DFT results

CaPt5Ga2 (space group Immm)
functional: r2SCAN
plasma frequency ω_p: 4.76 eV
√⟨v_F²⟩: 7.04 ×10⁵ m/s
ρ·λ: 16.1 ×10⁻¹⁶ Ω m²
lowest plasma frequency ω_p: 3.54 eV
ħω_p (max): 5.59 eV
figure of merit ρλ along the optimal transport axis: 12.2 ×10⁻¹⁶ Ω m²

Mn4Ga11 (space group P-1)
functional: r2SCAN
24 component of the elastic stiffness tensor in Voigt notation: 4.8 GPa
25 component of the elastic stiffness tensor in Voigt notation: 4.6 GPa
26 component of the elastic stiffness tensor in Voigt notation: 0.8 GPa
34 component of the elastic stiffness tensor in Voigt notation: 8.2 GPa
35 component of the elastic stiffness tensor in Voigt notation: 8.4 GPa
36 component of the elastic stiffness tensor in Voigt notation: 0.3 GPa

Rb2OsBr2Cl4 (space group Fmmm)
functional: r²SCAN+rVV10
m_e* along a: 4.6 m₀
m_e*[010]: 5.4 m₀

WRu3 (space group Imm2)
functional: r2SCAN
mean atoms-in-molecules (AIM) charge on W: 0.74 e
mean atoms-in-molecules (AIM) charge on Ru: -0.25 e

RbPdRhF6 (space group Imma)
functional: r2SCAN
average palladium spin moment with its induced spin polarisation included: 2 μ_B

C15 PrOs2
functional: r2SCAN
d_NN(Os–Os): 2.72 Å
d_NN(Pr–Os): 3.19 Å

LaMnGa3 (space group Pm-3m)
functional: r2SCAN
average volume per atom: 20.4 Å³ per atom

Ag3Au2Sn (space group Fddd)
functional: r2SCAN
Ag 4d electron count per atom (filled states): 9.8
band center ε_4d − E_F of occupied Ag states: -4.95 eV
Au 5d electron count per atom (filled states): 9.8
band center ε_5d − E_F of occupied Au states: -4.55 eV
Sn 5s electron count per atom (filled states): 1.7
band center ε_5s − E_F of occupied Sn states: -7.57 eV

AuInS2 (space group Pnma)
functional: r²SCAN+rVV10
mean atoms-in-molecules (AIM) charge on Au: 0.15 e
mean atoms-in-molecules (AIM) charge on In: 1.39 e
mean atoms-in-molecules (AIM) charge on S: -0.77 e

MgZr4C3 (space group R-3m)
functional: r2SCAN
avg. Bader vol. (Mg): 16.8 Å3
avg. Bader vol. (Zr): 15.1 Å3
avg. Bader vol. (C): 14.8 Å3

MgPt2B (space group P6_222)
functional: r2SCAN
reflectance at 450 nm: 48 %
reflectance at 550 nm: 47 %
reflectance at 633 nm: 55 %
reflectance at 650 nm: 57 %

PtTiS4 (space group C2/m)
functional: r²SCAN+rVV10
density-of-states mass m_d* for holes: 2.0 m₀
effective valence band density of states (300 K): 6.9e+19 cm^-3
splitting of the top two valence bands: 0.17 eV

AgSnTe3 (space group C2/m)
functional: r²SCAN+rVV10
Ag 4d electron count per atom (filled states): 9.9
band center ε_4d − E_F of occupied Ag states: -4.25 eV
Sn 5s electron count per atom (filled states): 1.7
band center ε_5s − E_F of occupied Sn states: -6.89 eV
Sn 5p electron count per atom (filled states): 2.2
Te 5s electron count per atom (filled states): 1.9

InNb4S8 (space group P6_3/mmc)
functional: r2SCAN
principal EFG component V_zz at the In site: -5.25 ×10²¹ V/m²
In quadrupolar asymmetry parameter η_Q: 0.00
magnitude of the In quadrupole coupling constant: 98.1 MHz
highest In NQR frequency: 16.3 MHz

TaO2I (space group Cmcm)
functional: r²SCAN+rVV10
density-of-states mass m_d* for holes: 1.6 m₀
effective valence band density of states (300 K): 5.3e+19 cm^-3
splitting of the top two valence bands: 0.00 eV

CdPaF6 (space group Fm-3m)
functional: r2SCAN
net magnetic moment μ: 0.12 μ_B/atom